Simulation summary

| Formula | Space group | System | Functional | Result | expt. |
|---|---|---|---|---|---|
| orthorhombic Hf1 N2 Zr1 | Pmmn, #59 | - | PBEsol | lattice parameter along the a axis 3.143 Å; unit-cell parameter b 5.413 Å; c-axis lattice parameter 5.447 Å; D_calc 10.67 g/cm^3; average nearest-neighbor distance 2.251 Å; shortest interatomic distance d_min 2.242 Å | - |
| Zr3VC4 | Pm-3m | - | PBEsol | lattice parameter along the a axis 4.557 Å | - |
| wurtzite-stannite copper cadmium germanium sulfide | - | Te atom occupying a S lattice site (Te_S) (site 2 of 3), sublattice concentration 1/16 | PBE | lattice parameter along the a axis 7.842 Å; unit-cell parameter b 6.649 Å; c-axis lattice parameter 6.420 Å; average nearest-neighbor distance at the 4-coordinate dopant site 2.618 Å; volume change per atom 2.481 % | - |
| monoclinic Ge2 Si2 Ti1 Zr1 | C2, #5 | As atom occupying a Si lattice site (As_Si) (14-fold site), sublattice concentration 1/12 | PBEsol | lattice parameter along the a axis 5.024 Å; unit-cell parameter b 8.592 Å; c-axis lattice parameter 5.078 Å; average nearest-neighbor distance at the 14-coordinate dopant site 2.963 Å; volume change per atom 0.379 % | - |
| rhombohedral Ge3 N8 Sn3 | R3, #146 | - | PBEsol | lattice parameter along the a axis 10.06 Å; c-axis lattice parameter 6.248 Å | - |
| hexagonal Nb1 S2 Se2 W1 | P-6m2, #187 | N atom occupying a Se lattice site (N_Se), doped with 25% nitrogen | PBE+D3(BJ) | lattice parameter along the a axis 3.234 Å; c-axis lattice parameter 11.98 Å; average nearest-neighbor distance at the 3-coordinate dopant site 2.044 Å; volume change per atom -5.905 % | - |
| rhombohedral Al2 P1 Sb1 | R3m, #160 | - | PBEsol | lattice parameter along the a axis 4.102 Å; c-axis lattice parameter 20.22 Å; D_calc 3.495 g/cm^3; average nearest-neighbor distance 2.449 Å; shortest interatomic distance d_min 2.374 Å | - |
| rhombohedral Al2 S1 Se1 | R3m, #160 | - | PBE+D3(BJ) | lattice parameter along the a axis 3.637 Å; c-axis lattice parameter 47.95 Å | - |
| monoclinic As5 Bi1 Ga6 | Cm, #8 | Zn atom occupying a Ga lattice site (Zn_Ga) (site 2 of 6), sublattice concentration 1/18 | PBE | lattice parameter along the a axis 13.84 Å; unit-cell parameter b 4.095 Å; c-axis lattice parameter 11.88 Å; average nearest-neighbor distance at the 4-coordinate dopant site 2.477 Å; volume change per atom -0.433 % | - |
| Nb2W2Se5Te3 | P3m1 | - | rev-vdW-DF2 | lattice parameter along the a axis 3.462 Å; c-axis lattice parameter 26.58 Å | - |
| rhombohedral Al1 Ga1 O3 | R32, #155 | Ce atom occupying an Al lattice site (Ce_Al), sublattice concentration 1/8 | PBEsol | lattice parameter along the a axis 4.990 Å; c-axis lattice parameter 13.28 Å; average nearest-neighbor distance at the 6-coordinate dopant site 2.316 Å; volume change per atom 4.512 % | - |
| tetragonal Hf1 N8 Si5 | I-4, #82 | - | r2SCAN | lattice parameter along the a axis 6.661 Å; c-axis lattice parameter 6.584 Å | - |
| orthorhombic Al1 Nb1 | Cmmm, #65 | Zn atom occupying an Al lattice site (Zn_Al) (site 2 of 2), doped with 5.56% zinc | PBEsol | lattice parameter along the a axis 3.996 Å; unit-cell parameter b 12.85 Å; c-axis lattice parameter 3.828 Å; average nearest-neighbor distance at the 12-coordinate dopant site 2.855 Å; volume change per atom -0.259 % | - |
| rhombohedral Al1 Ga1 In2 O6 | R3, #146 | - | PBE | lattice parameter along the a axis 5.232 Å; c-axis lattice parameter 14.23 Å | - |
| monoclinic niobium diphosphide | C2/m, #12 | - | PBEsol | lattice parameter along the a axis 8.818 Å; unit-cell parameter b 3.241 Å; c-axis lattice parameter 7.487 Å; D_calc 5.495 g/cm^3; average nearest-neighbor distance 2.447 Å; interaxial angle β in the conventional cell 119.0 degrees | density = 5.392 g/cm³ (X-ray) |
| Si2N2O | Cmc21 | Cl substituting for O, 1 in 6 | PBEsol | lattice parameter along the a axis 9.264 Å; unit-cell parameter b 5.525 Å; c-axis lattice parameter 4.864 Å; average nearest-neighbor distance at the 2-coordinate dopant site 2.212 Å; volume change per atom 3.721 % | - |
| Ge7Si | P3m1 | - | PBEsol | lattice parameter along the a axis 3.989 Å; c-axis lattice parameter 13.08 Å | - |
| W4Se5Te3 | P3m1 | I substituting for Se (site 3 of 5), 6.67% I | PBE+D3(BJ) | lattice parameter along the a axis 3.366 Å; c-axis lattice parameter 26.49 Å; average nearest-neighbor distance at the 3-coordinate dopant site 2.787 Å; volume change per atom 1.081 % | - |
| K2Au2GeSe4 | - | (010) film, about 10 Å thick (on the ordered crystal's own axes) | PBE | lattice parameter along the a axis 6.512 Å; unit-cell parameter b 23.54 Å; average nearest-neighbor distance 2.621 Å; z_max − z_min of the atomic positions 9.814 Å | - |
| trigonal Co1 Ni1 Pd1 | P3m1, #156 | - | PBEsol | lattice parameter along the a axis 2.591 Å; c-axis lattice parameter 6.202 Å; D_calc 10.32 g/cm^3; average nearest-neighbor distance 2.470 Å; shortest interatomic distance d_min 2.410 Å | - |
| orthorhombic Hf1 Nb1 O8 Ti2 | Cmm2, #35 | P atom occupying an O lattice site (P_O) (site 2 of 4), sublattice concentration 1/16 | PBEsol | lattice parameter along the a axis 6.631 Å; unit-cell parameter b 6.543 Å; c-axis lattice parameter 6.261 Å; average nearest-neighbor distance at the 3-coordinate dopant site 2.442 Å; volume change per atom 0.858 % | - |
| germanium(II) sulfide | - | nanosheet | PBE | lattice parameter along the a axis 3.685 Å; unit-cell parameter b 4.370 Å; average nearest-neighbor distance 2.416 Å; z_max − z_min of the atomic positions 2.542 Å; S–neighbour distance averaged over the 3 closest atoms 2.460 Å | - |
| monoclinic Mo1 N1 W1 | P2/m, #10 | - | PBE | lattice parameter along the a axis 5.025 Å; unit-cell parameter b 2.893 Å; c-axis lattice parameter 5.291 Å; D_calc 13.38 g/cm^3; average nearest-neighbor distance 2.154 Å; interaxial angle β in the conventional cell 108.5 degrees | - |
| CdZn4SSe4 | Imm2 | - | PBE | lattice parameter along the a axis 4.081 Å; unit-cell parameter b 20.35 Å; c-axis lattice parameter 5.787 Å; D_calc 4.989 g/cm^3; average nearest-neighbor distance 2.454 Å; shortest interatomic distance d_min 2.360 Å | - |